{"compound": "Ba3NiS4", "space_group": "R-3c", "method": "GGA-PBEsol", "total magnetic moment per atom [μB per atom]": 0.25}
{"compound": "Mn3Co5Ni2", "space_group": "P4/mmm", "system": "(110) surface, 5.2 Å film", "method": "HSE", "remark": "not the ground state", "total magnetic moment per atom [μB per atom]": 2.32}
{"compound": "Hf2Fe3Sn", "space_group": "#194", "system": "(10-10) facet, d_slab = 8.8 Å", "method": "r2SCAN+SOC", "total magnetic moment per atom [μB per atom]": 0.91}
{"compound": "NiI3", "space_group": "#148", "system": "sheet, 2 ML", "method": "r2SCAN+D3(BJ)", "total magnetic moment per atom [μB per atom]": 0.25}
{"compound": "KMnSbI6", "space_group": "#149", "system": "(11-20) facet, d_slab = 15.1 Å", "method": "r2SCAN+rVV10", "total magnetic moment per atom [μB per atom]": 0.56}
{"compound": "iron diboride", "space_group": "#194", "system": "(10-10) facet, d_slab = 7.2 Å", "method": "r²SCAN", "total magnetic moment per atom [μB per atom]": 0.25}
{"compound": "MnCr2TaO8", "space_group": "#65", "system": "(010) facet, d_slab = 9.6 Å", "method": "HSE", "remark": "not the ground state", "total magnetic moment per atom [μB per atom]": 0.67}
{"compound": "Cu4Pd2Co8NiPt", "space_group": "#139", "method": "GGA-PBEsol", "total magnetic moment per atom [μB per atom]": 0.94}